| Compound | Symmetry | System | Functional | Remark | Result |
|---|---|---|---|---|---|
| CdIn2(001) surface | C2/m, no. 12 | 7.6 Å film | DFT-PBE | doubtful | N(E) within ~0.2 eV of EF 0.640 states/eV per atom |
| WC-type NbN | P-6m2 | (11-20) surface, 7.3 Å film | PW91 | - | N(E) within ~0.2 eV of EF 0.549 states/eV per atom |
| CoCu(11-20) surface | R-3m, no. 166 | 8.6 Å film | DFT (LDA) | - | N(E) within ~0.2 eV of EF 1.121 states/eV per atom; spin polarisation near the Fermi level -67.42 %; largest local magnetic moment (spin contribution) 1.712 μ_B |
| Ti2ZrCN2 | I4mm, no. 107 | - | DFT-PBEsol | - | N(E) within ~0.2 eV of EF 0.329 states/eV per atom |
| TaMoSe4 | Cm | sheet, 5 layers | DFT (LDA) | - | N(E) within ~0.2 eV of EF 0.603 states/eV per atom |
| TaSnSe4 | P2/m, no. 10 | - | PBE+D3(BJ) | - | N(E) within ~0.2 eV of EF 0.420 states/eV per atom; Hill shear modulus 22.54 GPa; Young's modulus (Voigt–Reuss–Hill average) 56.00 GPa |
| α-Bi2Pd(001) surface | - | 11.2 Å film | DFT-PBEsol | doubtful | N(E) within ~0.2 eV of EF 0.501 states/eV per atom |
| TiPtSi2(100) surface | Pmn21, no. 31 | 6.0 Å film | DFT-PBEsol | - | N(E) within ~0.2 eV of EF 0.622 states/eV per atom |
| Bi3Se4 | R-3m, no. 166 | nanosheet, 2 layers | DFT (LDA) | - | N(E) within ~0.2 eV of EF 0.351 states/eV per atom |
| TiTaGeSi3(100) surface | C2, no. 5 | 6.3 Å film | DFT-PBEsol | - | N(E) within ~0.2 eV of EF 0.582 states/eV per atom |
| AuCd(11-20) surface | R-3m, no. 166 | 6.0 Å film | DFT-PBEsol | - | N(E) within ~0.2 eV of EF 0.378 states/eV per atom |
| ZrTiSi2 | Pmc21 | - | DFT-PBEsol | - | N(E) within ~0.2 eV of EF 0.294 states/eV per atom |
| TaTiRu2(100) surface | Pmma, no. 51 | 6.6 Å film | DFT (LDA) | - | N(E) within ~0.2 eV of EF 0.794 states/eV per atom |
| Ir2NiSi6(100) surface | Immm, no. 71 | 3.9 Å film | RPBE | - | N(E) within ~0.2 eV of EF 0.527 states/eV per atom |
| L12 Fe3Ni(111) surface | Pm-3m, no. 221 | 4.1 Å film | revPBE | - | N(E) within ~0.2 eV of EF 1.084 states/eV per atom; spin polarisation near the Fermi level -73.25 %; largest local magnetic moment (spin contribution) 2.736 μ_B |
| CsK(110) surface | P4/mmm, no. 123 | 12.2 Å film | PBEsol+D3(BJ) | doubtful | N(E) within ~0.2 eV of EF 0.912 states/eV per atom |
| delafossite PdCoO2 | R-3m | (11-20) surface, 5.6 Å film | DFT (LDA) | - | N(E) within ~0.2 eV of EF 0.662 states/eV per atom |
| gold(110) surface | Im-3m, no. 229 | 4.6 Å film | DFT-r2SCAN | - | N(E) within ~0.2 eV of EF 0.296 states/eV per atom |
| tetragonal Fe2B | I4/mcm | (101) surface, 8.0 Å film | DFT-PBEsol | - | N(E) within ~0.2 eV of EF 0.805 states/eV per atom; spin polarisation near the Fermi level -27.91 %; largest local magnetic moment (spin contribution) 2.431 μ_B |
| Pd4Se(001) surface | P-421c, no. 114 | 11.3 Å film | DFT-r2SCAN | - | N(E) within ~0.2 eV of EF 0.591 states/eV per atom |
| YMnAs2 | P4/nmm, no. 129 | - | RPBE | - | N(E) within ~0.2 eV of EF 0.456 states/eV per atom; spin polarisation near the Fermi level 2.87 %; largest local magnetic moment (spin contribution) 2.072 μ_B |
| L12 LaPd3 | Pm-3m | - | DFT (LDA) | - | N(E) within ~0.2 eV of EF 0.250 states/eV per atom; mean carrier speed at the Fermi energy 7.332 10⁵ m/s |
| HfZrC | Pmn21 | (100) surface, 5.0 Å film | DFT-PBEsol | - | N(E) within ~0.2 eV of EF 0.750 states/eV per atom |
| HfTi2N3(10-10) surface | P-3m1, no. 164 | 10.6 Å film | DFT (LDA) | - | N(E) within ~0.2 eV of EF 0.455 states/eV per atom |